Compound; Space group; System; Theory; Remark; Result
trigonal InNPSc; #156; -; PBE; doubtful; average high-frequency dielectric constant 8.986
hexagonal BGaNP; #187; -; PBE+D3; -; volume per atom 15.6 Å3/atom
rhombohedral CHfN₄W₄; #160; -; PBEsol; -; volume per atom 10.3 Å3/atom
orthorhombic triiron boride (Fe₃B); #63; in the Re₃B lattice; PBEsol; -; net magnetization 1.78 Bohr magnetons per atom
In2GaAlN4; P3m1; +0.5% biaxial strain in the (11-20) plane; PET-OMAD-S (machine-learned potential); -; "strain-induced change in total energy 0.615 meV/atom; average in-plane normal stress (+ tensile, − compressive) 1.467 GPa"
monoclinic Cd₂S₃SeSn₂; #8; P = 2 GPa; optB88-vdW; doubtful: the gap is so narrow that the bands may be crossed or inverted; calculated direct gap Eg,dir 0.600 eV
Cu2InAlTe4; I-4; -; PBE0; -; calculated direct gap Eg,dir 2.050 eV
trigonal Bi₂ClITe₂; #156; -; PET-OMAD-S+D3(BJ) (machine-learned potential); without LO-TO splitting; highest phonon wavenumber at q = 0 (without LO–TO splitting) 182 cm^-1
monoclinic GeO₈Pb₂Si; #12; in the Sn₂GeSiO₈ lattice; LDA; -; "average distance from each atom to its closest neighbor 1.829 angstrom; mean bond length between the Pb site and its 6 nearest neighbours 2.088 angstrom"
Ti4Si3Ge; P2/m; +1.6% uniaxial strain along [001]; PBEsol; -; "d_max from Ge to its first coordination shell 2.979 angstrom; average lateral strain -0.571 %"
beta-tin selenide; #63; -1.5% (010) biaxial strain; rev-vdW-DF2; -; "d_max from Sn to its first coordination shell 2.983 angstrom; out-of-plane strain normal to (010) 0.445 %"
bulk Janus 3R-MoSSe; -; -2% (0001) biaxial strain; PBE+D3(BJ); -; calculated direct gap Eg,dir 1.716 eV
Al4PAs3; Amm2; -; PBE; -; lowest optical-branch frequency at the BZ center (negative for an imaginary mode) 76.50 cm^-1
ZnTiCSe; R3m; -; PBE; -; lowest optical-branch frequency at the BZ center (negative for an imaginary mode) 81.44 cm^-1
tetragonal ordered Hf₀.₅Ti₀.₅N; #123; -; PET-OMat-S (machine-learned potential); without LO-TO splitting; highest phonon wavenumber at q = 0 (without LO–TO splitting) 533 cm^-1
monoclinic yttrium niobate (YNbO₄); #14; -1.2% (001) biaxial strain; r2SCAN; -; "strain-induced change in total energy 3.747 meV/atom; average in-plane normal stress (+ tensile, − compressive) -3.591 GPa"
orthorhombic Mo₆W; #69; +0.75% (001) biaxial strain; r2SCAN+rVV10; -; "D(E) averaged from about 0.2 eV below to about 0.2 eV above EF 0.516 states/eV per atom; strain-induced change in total energy 2.538 meV/atom; average in-plane normal stress (+ tensile, − compressive) 3.458 GPa"
tetragonal I₆LiNaO₁₆; #81; -0.8% (100) biaxial strain; r2SCAN+D3(BJ)-ATM; doubtful: the cells may differ in a second way, such as a distortion that only some of them made, so their differences needn't come from the stated change; electron band mass 1.32 m_e
monoclinic Si₆TaTiV; #3; -; AM05; -; volume per atom 13.5 Å3/atom
Cd3SeTe2; Imm2; -; PBE; -; direction-averaged hole mass mh (harmonic mean) 0.114 m_e
cubic GeHfO₄; #216; -; PBEsol; doubtful; "average distance from each atom to its closest neighbor 1.784 angstrom; unit-cell edge length a 8.514 angstrom"
tetragonal As₂LaRh₂; #129; -1.5% (001) biaxial strain; r2SCAN; -; "D(E) averaged from about 0.2 eV below to about 0.2 eV above EF 0.574 states/eV per atom; strain-induced change in total energy 4.709 meV/atom; average in-plane normal stress (+ tensile, − compressive) -2.648 GPa"
monoclinic IrSi₄Ta₃; #6; -; r2SCAN; -; ΔHf -0.33 eV/atom
bcc tantalum; -; -; r2SCAN; -; "D(E) averaged from about 0.2 eV below to about 0.2 eV above EF 1.256 states/eV per atom; ⟨vF⟩ 6.174 10⁵ m/s"